Computed values

Al4BAs5 (Cm, No. 8), neutral v_As (site 3 of 5), 30-atom cell | r²SCAN | average outward relaxation of the first-neighbor shell around the defect: -0.314 Å | maximum displacement of a host atom from its unrelaxed position: 0.465 Å